First-principles data

At the HSE06 level, Rh3Cu3S8 (space group R-3m) shows a DOS within ~0.4 eV of E<sub>F</sub> of 0.479 states/eV per atom.
In the lab, LaTe (Fm-3m) shows a band gap of 0 eV (NaCl type, a metal, no gap). At the HSE06 level, rock-salt lanthanum monotelluride shows a calculated electronic band gap of 0.0 eV.
At the PBEsol level, the (0 0 1) surface plane of Ti<sub>2</sub>Au (space group I4/mmm) (22.3 Å film) shows a DOS within ~0.2 eV of E<sub>F</sub> of 1.038 states/eV per atom.
At the BEEF-vdW level, LaRh<sub>4</sub>Hg (space group F-43m) shows a calculated electronic band gap of 0.0 eV.
At the r2SCAN level, NaAgAlBS<sub>4</sub> (space group C2) shows a mean atomic volume of 19 Å3/atom.
At the HSE06 level, a neutral molybdenum-site vacancy (VMo) (next to 5 Se and 1 Te) in a sheet of ZrMo<sub>2</sub>Se<sub>4</sub>Te<sub>2</sub> (27-atom cell) (remark: doubtful) shows a work function φ of 5.1 eV.
According to rev-vdW-DF2, a niobium dopant on a vanadium site (Nb<sub>V</sub>) in VTe<sub>2</sub>H (space group R3m) (1 in 13) (remark: doubtful: it includes the strain energy of another functional's geometry) has a ΔE<sub>sub</sub> of -0.8 eV.
According to PBEsol, W<sub>2</sub>Mo<sub>2</sub>RuRhCo<sub>10</sub> (space group Imm2) has a theoretical density of 12.10 g/cm^3, an avg. NN distance r<sub>NN</sub> of 2.489 Å, a lattice parameter a of 5.135 Å, a lattice parameter b of 8.174 Å, a cell length c of 8.850 Å and a mean bond length at the Rh site for 12-fold coordination of 2.551 Å.
At the r2SCAN level, NaTlO<sub>2</sub> (space group I4<sub>1</sub>/amd) shows a calculated direct gap E<sub>g</sub>,dir of 1.821 eV.
According to r2SCAN, ScPtGa (space group P31m) has a lattice parameter a of 7.197 Å and a cell length c of 3.464 Å.
According to PBEsol, Sc<sub>2</sub>Mn<sub>2</sub>Ga<sub>2</sub>C (space group C2/m) has an E<sub>form</sub> of -0.5 eV per atom.
According to MACE-MPA-0 (machine-learned potential), a mercury dopant on an aluminum site (HgAl) in Al<sub>2</sub>CS (space group P-4m2) (1 in 16) has a ΔE<sub>sub</sub> of 3.1 eV.